Computed values

Task: estimate the r²SCAN result for the (10-10) facet of LaPdCu (space group P-6m2) (top layer La, then Pd and, on the other side, top layer Cu, then Pd).
Answer: average surface formation energy 1.29 J/m^2 and mean direction-averaged surface stress (tensile positive) 1.6 N/m

Task: estimate the r²SCAN result for the (001) facet of Ca5Si4 (space group C2/m) (top layer Ca, then CaSi and, on the other side, top layer CaSi, then CaSi and CaSi).
Answer: average surface formation energy 0.78 J/m^2 and mean direction-averaged surface stress (tensile positive) 1.6 N/m